[HSE06@PBE] Ge₂Sb₂S₅ (Cm, no. 8), +0.8% uniaxial strain along [001] (remark: doubtful: the cells may differ in a second way, such as a distortion that only some of them made, so their differences needn't come from the stated change): theoretical minimum direct energy gap = 0.654 eV
[GW (G0W0 from PBE)] TiO2 (P42/nmc), on the lattice of HfO2: theoretical minimum direct energy gap = 3.232 eV; vs experimental value: unstrained TiO2 (anatase, I41/amd): smallest direct gap 3.5 eV
[DFT (r2SCAN)] Ge₂SiN₄ (Cc, no. 9), -3% uniaxial strain along [010], other dimensions held: theoretical minimum direct energy gap = 3.517 eV
[DFT (r2SCAN)] AuSbS₂ (C2/c, no. 15): theoretical minimum direct energy gap = 1.728 eV
[GW (G0W0 from PBE)] ordered Sn₀.₅Si₀.₅O₂ (Cmmm, no. 65), +1.5% biaxial strain in the (010) plane, other dimensions held: theoretical minimum direct energy gap = 3.598 eV
[hybrid DFT (HSE06)] In2AlAsSb2 (P3m1), at 2 GPa: theoretical minimum direct energy gap = 0.166 eV
[BLYP] ordered Hf₀.₅Zr₀.₅O₂ (Pmmn, no. 59): theoretical minimum direct energy gap = 4.169 eV
[GW (G0W0 from PBEsol)] θ-Al₂O₃, +1.5% biaxial strain in the (001) plane: theoretical minimum direct energy gap = 7.015 eV; vs experimental value: unstrained Al2O3 (sapphire, R-3c): band gap 9.0 eV
[PBE0] YSc₂InN₄ (I4̄m2, no. 119), -3% uniaxial strain along [110]: theoretical minimum direct energy gap = 2.367 eV
[HSE06@PBE] ordered InTe₀.₂₅Se₀.₂₅S₀.₅ (P3m1, no. 156): theoretical minimum direct energy gap = 0.691 eV
[HSE06@PBE] Cs₂Na₂Sb₂O₅ (Cm, no. 8), +2% biaxial strain in the (010) plane: theoretical minimum direct energy gap = 3.910 eV
[PW91] Hg₂ZnS₃ (C2, no. 5), on the lattice of Hg2ZnSe3: theoretical minimum direct energy gap = 1.325 eV